Computed values

reaction Rh(EtCp)(chd)* → Rh(cyclo[CH2CHCHCHCHCH])(EtCp)* + H* on Rh(111) precovered with 5.7 NH per nm², 1.57 nm² cell, chd: 1,3-cyclohexadiene by RPBE//rev-vdW-DF2 => energy of the transition state relative to the gas-phase reactant 1.90 eV
SiH3N(CH3)2(ads) → N(CH3)2(ads) + SiH3(ads) on Si-terminated TiSi2(111) (C54 phase) precovered with 5.9×10¹⁴ I atoms/cm², A = 1.36 nm² by optB88-vdW//rev-vdW-DF2 (remark: the same calculation in rev-vdW-DF2 missed its lab check on clean surfaces' barriers; the layer has a lower arrangement that the search missed; the surface itself rearranges; any barrier to entering the layer is left out) => energy of the transition state relative to the gas-phase reactant 0.18 eV
elementary step Cu(hfac)(cod)* → Cu(cyclo[CCH2CH2CHCHCH2CH2CH])(hfac)* + H* on θ-CuAl2(001) (Al termination) precovered with 3.8 C2H5/nm², 1.83 nm² cell, cod: 1,5-cyclooctadiene, hfac: hexafluoroacetylacetonate by optB88-vdW//rev-vdW-DF2 (remark: the same calculation in rev-vdW-DF2 missed its lab check on clean surfaces' barriers; the barrier may be too high, as the path starts above the reactants' lowest state; the surface itself rearranges; the layer rearranges into a higher form than its reference, and a lower one may exist) => energy of the transition state relative to the gas-phase reactant -1.40 eV
the reaction Ir(CH2CHCH2)3* → Ir(CH2CHCH2)2(CH2CHCH)* + H* on Ir(111) precovered with 5.6 CO per nm², 1.61 nm² cell by RPBE//rev-vdW-DF2 (remark: the barrier may be too high, as the path starts above the reactants' lowest state; any barrier to entering the layer is left out) => energy of the transition state relative to the gas-phase reactant 1.66 eV
loss of one O atom from adsorbed HCOOH to the Mo(110) surface, leaving CHOH* and O*, at a N(CH3)2 precoverage of 4.5 per nm², A = 1.12 nm² by optB88-vdW//rev-vdW-DF2 (remark: the same calculation in rev-vdW-DF2 missed its lab check on clean surfaces' barriers; the layer rearranges into a higher form than its reference, and a lower one may exist; any barrier to entering the layer is left out) => energy of the transition state relative to the gas-phase reactant -0.76 eV
reaction Ni(acac)2* → Ni(CH3C(O)CC(CH3)O)(acac)* + H* on Al/Ni-terminated NiAl(110) precovered with 1.8 CH3CH(CH2)CH3 per nm², 1.64 nm² cell, acac: acetylacetonate by rev-vdW-DF2 (remark: this method missed its lab check on clean surfaces' barriers; any barrier to entering the layer is left out) => energy of the transition state relative to the gas-phase reactant -0.08 eV
reaction Ru(C6H6)(chd)* → Ru(cyclo[CCHCHCHCHCH])(chd)* + H* on Ru(10-15) precovered with 5.9 O per nm², 1.69 nm² cell, chd: 1,3-cyclohexadiene by r2SCAN+rVV10//rev-vdW-DF2 (remark: the same calculation in rev-vdW-DF2 missed its lab check on clean surfaces' barriers; the layer rearranges into a higher form than its reference, and a lower one may exist; the search may have missed a lower arrangement of the layer) => energy of the transition state relative to the gas-phase reactant -3.09 eV, energy of the transition state less that on the clean surface, both relative to the gas 1.35 eV
Cl transfer to the surface (SiCl4* → SiCl3* + Cl*) on the Si-terminated (112) slab of tetragonal MoSi2 with a preadsorbed F layer of 14.5 atoms nm⁻², A = 1.24 nm² by RPBE//rev-vdW-DF2 (remark: the layer has a lower arrangement that the search missed; the saddle has no imaginary mode on a rigid slab; the surface itself rearranges; may include a further rebuilding of the surface; the saddle is mainly another motion than the bond's breaking) => energy of the transition state relative to the gas-phase reactant 4.41 eV, energy of the transition state less that on the clean surface, both relative to the gas 3.05 eV
reaction Co(acac)2* → Co(acac)* + acac* on Al/Co-terminated CoAl(110), acac: acetylacetonate by r2SCAN+rVV10//rev-vdW-DF2 (remark: the same calculation in rev-vdW-DF2 missed its lab check; the energy of spin polarization is rev-vdW-DF2's; may be bound too weakly, as this method favours another spin; the slab's lower magnetic state isn't used) => energy of the transition state relative to the gas-phase reactant -1.71 eV
reaction Cu(hfac)(cod)* → Cu(CF3C(O)CC(CF3)O)(cod)* + H* on Al/Cu-terminated η2-CuAl(001) (axes b < c < a), cod: 1,5-cyclooctadiene, hfac: hexafluoroacetylacetonate by optB88-vdW//rev-vdW-DF2 (remark: the same calculation in rev-vdW-DF2 missed its lab check; it probably has a faster way to split) => energy of the transition state relative to the gas-phase reactant -1.10 eV
Al(CH3)2Cl* → Al(CH3)Cl* + CH3* on F-precovered, Al-terminated Al3Ti(110) (15.0 F/nm²), A = 1.4 nm² by RPBE//rev-vdW-DF2 (remark: the layer has a lower arrangement that the search missed; the barrier may be too high, as the path starts above the reactants' lowest state; the surface itself rearranges; the layer rearranges into a higher form than its reference, and a lower one may exist; may include a further rebuilding of the surface) => energy of the transition state relative to the gas-phase reactant 1.21 eV
SiH3Cl* → SiH2Cl* + H* over Si-terminated NbSi2(10-12) in the presence of 3.9 N(CH3)2 per nm², A = 1.53 nm² by optB88-vdW//rev-vdW-DF2 (remark: the same calculation in rev-vdW-DF2 missed its lab check on clean surfaces' barriers; the layer rearranges into a higher form than its reference, and a lower one may exist; any barrier to entering the layer is left out) => energy of the transition state relative to the gas-phase reactant -0.08 eV
reaction Co(iPr-dad)2* → Co(CH3CH(CH3)NCHCNCH(CH3)CH3)(iPr-dad)* + H* on Co/Si-terminated CoSi(100) precovered with 0.6 iPr-dad per nm², 1.56 nm² cell, iPr-dad: 1,4-diisopropyl-1,4-diazabutadiene by r2SCAN+rVV10//rev-vdW-DF2 (remark: the same calculation in rev-vdW-DF2 missed its lab check on clean surfaces' barriers; the energy of spin polarization is rev-vdW-DF2's; any barrier to entering the layer is left out; the slab's lower magnetic state isn't used) => energy of the transition state relative to the gas-phase reactant -0.89 eV
the reaction SiCl2I2* → SiClI2* + Cl* on Sc/Si-terminated ScSi(010) (axes c < a < b) by optB88-vdW//rev-vdW-DF2 (remark: the same calculation in rev-vdW-DF2 missed its lab check; a lower path, on which other bonds change too, may exist; it probably has a faster way to split; only an estimate, as no saddle converged; a reactant or product has no intact minimum) => energy of the transition state relative to the gas-phase reactant -0.86 eV
Rh(CH2CHCH2)(CO)2* → Rh(CH2CHCH2)(CO)* + CO* step on a mixed Al/Rh-terminated RhAl(110) slab carrying 4.0 co-adsorbed C2H5 per nm², A = 1.01 nm² by optB88-vdW//rev-vdW-DF2 (remark: the same calculation in rev-vdW-DF2 missed its lab check on clean surfaces' barriers) => energy of the transition state relative to the gas-phase reactant -2.14 eV, energy of the transition state less that on the clean surface, both relative to the gas 0.49 eV
reaction Ni(dmap)2* → Ni(CH3N(CH3)CHCH(CH3)O)(dmap)* + H* on Ni/Si-terminated NiSi(111) precovered with 2.6 N(CH3)2 per nm², 1.54 nm² cell, dmap: 1-dimethylamino-2-propoxide by rev-vdW-DF2 (remark: this method missed its lab check on clean surfaces' barriers; the layer rearranges into a higher form than its reference, and a lower one may exist; any barrier to entering the layer is left out) => energy of the transition state relative to the gas-phase reactant -0.47 eV
reaction PtCl2(CO)2* → PtCl(CO)2* + Cl* on Si-terminated PtSi(011) (axes b < a < c) precovered with 15.8 Si per nm², A = 1.58 nm² by r2SCAN+rVV10//rev-vdW-DF2 (remark: the same calculation in rev-vdW-DF2 missed its lab check on clean surfaces' barriers; the barrier may be too high, as the path starts above the reactants' lowest state; the saddle has no imaginary mode on a rigid slab; the search may have missed a lower arrangement of the layer; the saddle is mainly another motion than the bond's breaking) => energy of the transition state relative to the gas-phase reactant -1.04 eV
SiH3CH3* dissociation to CH3* and SiH3* on Si-precovered, Si-terminated NiSi2(111) (15.6 added atoms/nm²), A = 1.15 nm² by RPBE//rev-vdW-DF2 => energy of the transition state relative to the gas-phase reactant 2.20 eV
the reaction H2* → 2 H* on Al-terminated γ-TiAl(110) precovered with 7.3 I per nm², 1.37 nm² cell by RPBE//rev-vdW-DF2 (remark: the surface itself rearranges; counts from the reactant's rearranged layer; the search may have missed a lower arrangement of the layer; may include a further rebuilding of the surface; the saddle is mainly another motion than the bond's breaking) => energy of the transition state relative to the gas-phase reactant 1.05 eV
the reaction Si3H8* → SiH3SiH2SiH2* + H* on Si-terminated CoSi2(111) precovered with 2.7 Me-amd per nm², 1.49 nm² cell, Me-amd: N,N'-dimethylacetamidinate by RPBE//rev-vdW-DF2 (remark: the layer has a lower arrangement that the search missed) => energy of the transition state relative to the gas-phase reactant 2.12 eV
splitting of surface-bound SiH2I2 into adsorbed SiHI2 and one hydrogen adatom on the silicon-terminated (10-12) face of TaSi2 precovered with 17.7 tantalum atoms per square nanometer, A = 1.53 nm² by RPBE//rev-vdW-DF2 (remark: the layer has a lower arrangement that the search missed; the surface itself rearranges; only an estimate, as no saddle converged; a reactant or product has no intact minimum) => energy of the transition state relative to the gas-phase reactant -0.08 eV